Simulation summary

ZnO (F-43m), Mn substituting for Zn, 1 in 27; PBEsol+DMFT; max. long-lived d moment (PM state): 4.811 μ_B; maximum instantaneous local moment of a d shell: 4.830 μ_B
NiAgCu2 (R-3m), (11-20) surface, 7.9 Å film; HSE06 (remark: doubtful); work function φ: 4.1 eV
Ba2UCoO6 (Fm-3m), W substituting for U, 1 in 4; HSEsol (remark: doubtful); DOS within ~0.4 eV of E_F: 0.106 states/eV per atom; electron spin polarization in an energy window around E_F: -100 %
(0001)-oriented CaHfO3 surface (#148), 10.1 Å thick layer; OFR2; ionisation energy: 4.0 eV